Sr4CaMg in P4/mmm, No. 123 | DFT-r2SCAN | principal EFG component V_zz at the Ca site 0.21 ×10²¹ V/m² | electric field gradient asymmetry η at the calcium nucleus 0.00 | magnitude of the Ca quadrupole coupling constant 0.210 MHz | highest Ca NQR frequency 0.045 MHz | principal EFG component V_zz at the Mg site 0.18 ×10²¹ V/m² | electric field gradient asymmetry η at the magnesium nucleus 0.00
MoNiP8 in P-31c, No. 163 | DFT-r2SCAN | principal EFG component V_zz at the Mo site 1.48 ×10²¹ V/m² | electric field gradient asymmetry η at the molybdenum nucleus 0.00 | magnitude of the Mo quadrupole coupling constant 0.789 MHz | highest Mo NQR frequency 0.237 MHz | principal EFG component V_zz at the Ni site -0.20 ×10²¹ V/m² | electric field gradient asymmetry η at the nickel nucleus 0.00
ZrNb2C3 in Immm, No. 71 | DFT-r2SCAN | principal EFG component V_zz at the Zr site -2.27 ×10²¹ V/m² | electric field gradient asymmetry η at the zirconium nucleus 0.70 | magnitude of the Zr quadrupole coupling constant 9.65 MHz | highest Zr NQR frequency 2.68 MHz | principal EFG component V_zz at the Nb site -1.22 ×10²¹ V/m² | electric field gradient asymmetry η at the niobium nucleus 0.84
SnGe2Se3 in P3m1 | r²SCAN+rVV10 | principal EFG component V_zz at the Sn site -4.34 ×10²¹ V/m² | electric field gradient asymmetry η at the tin nucleus 0.00
ZnGa15 in P-6m2, No. 187 | DFT-r2SCAN | principal EFG component V_zz at the Zn site -3.93 ×10²¹ V/m² | electric field gradient asymmetry η at the zinc nucleus 0.00 | magnitude of the Zn quadrupole coupling constant 11.6 MHz | highest Zn NQR frequency 3.48 MHz
ordered Sr0.5Ca0.5Al in Cmcm, No. 63 | DFT-r2SCAN | principal EFG component V_zz at the Sr site -0.32 ×10²¹ V/m² | electric field gradient asymmetry η at the strontium nucleus 0.04 | magnitude of the Sr quadrupole coupling constant 2.36 MHz | highest Sr NQR frequency 0.393 MHz | principal EFG component V_zz at the Ca site 0.63 ×10²¹ V/m² | electric field gradient asymmetry η at the calcium nucleus 0.18
YAg2ScSe4 in P2/m, No. 10 | DFT-r2SCAN | principal EFG component V_zz at the Y site 1.83 ×10²¹ V/m² | electric field gradient asymmetry η at the yttrium nucleus 0.30 | principal EFG component V_zz at the Sc site 0.62 ×10²¹ V/m² | electric field gradient asymmetry η at the scandium nucleus 0.67 | magnitude of the Sc quadrupole coupling constant 3.31 MHz | highest Sc NQR frequency 0.676 MHz
FrCuThS3 in Cmcm, No. 63 | r²SCAN+rVV10 | principal EFG component V_zz at the Th site 14.5 ×10²¹ V/m² | electric field gradient asymmetry η at the thorium nucleus 0.65 | magnitude of the Th quadrupole coupling constant 1089 MHz | highest Th NQR frequency 305 MHz